With r2SCAN+rVV10, we obtain for TaTl2CsTe4 [I-42m] a V/N of 39.0 Å³/atom.
With r2SCAN+rVV10, we obtain for BeSO4 [I-4] a calculated lowest direct bandgap of 8.14 eV.
Calculations on MgTe–45% ZnTe solid solution with 10^15.4 cm⁻³ Li doping, grown at 600 °C (anion share 1) with HSE (33% exact exchange) defect energies in mass action (remark: in holes, at the solubility limit) yield a log10 of the doping limit in cm⁻³ of 16.07.
With r2SCAN+rVV10, we obtain for Y6Lu2N7 [Fm-3m] a calculated band gap of 0.00 eV.
Calculations on ZnTe doped to 10^17 cm⁻³ with arsenic and grown at 1000 °C with the anion chemical potential a fraction 0.2 of the way from the anion-poor to the anion-rich limit with our DFT code (r2SCAN) yield a log10 of the hole concentration in cm⁻³ of 18.08, a log₁₀ of the charge carried by compensating defects in e per cm³ of 12.93 and a dopant chemical potential relative to saturation of -1.51 eV.
Calculations on Be2Th [P6/mmm] with r2SCAN meta-GGA yield a ΔE_f of 0.10 eV per atom.
With rev-vdW-DF2, we obtain for the PbI2 (011) surface [Pmmn] a surface energy γ of 0.16 J/m2.
With r2SCAN meta-GGA, we obtain for PaKF6 [Cmme] a V/N of 16.8 Å³/atom.
Calculations on the (103) surface of ThPd2GeSi [I4mm] with r2SCAN+rVV10 yield a surface energy γ of 1.54 J/m2.
Calculations on Y2ScO3Br3 [C2/m] with r2SCAN meta-GGA yield a ΔE_f of -3.15 eV per atom.
Calculations on BeAcGe [P63/mmc] with r2SCAN+rVV10 yield a ΔE_f of -0.61 eV per atom.
With r2SCAN meta-GGA, we obtain for ThGeP2O8 [Pc] (spin polarization neglected) a ΔE_f of -2.69 eV per atom.
Calculations on InScLa2 [Fm-3m] with DFT (PBE) yield a ΔE_f of -0.17 eV per atom.
Calculations on SnNi2Er [Fm-3m] with r2SCAN meta-GGA (remark: 4f moments left out) yield a net spin moment of 0.00 μB/atom.
Calculations on Zn5LiSiP9 [Pnma] with r2SCAN meta-GGA yield a calculated density of 3.63 g cm⁻³, a signed distance to the hull of all other phases (positive above) of 93 meV per atom and a cohesive energy per atom of 3.07 eV per atom.
With VASP (PBEsol with hybrid band edges), we obtain for 4H-SiC, doped with 10^18.8 cm⁻³ Al, grown at 1700 °C with anion share 0.9 and 10^−1 bar of hydrogen (remark: hydrogen from H2 or its compound with the anion, whichever gives it the lower chemical potential) a log10 of the hole concentration in cm⁻³ of 16.47, a log₁₀ of the charge carried by compensating defects in e per cm³ of 15.06, a log₁₀ of the solubility C_sol in cm⁻³ of 19.62 and a dopant chemical potential relative to saturation of -0.565 eV.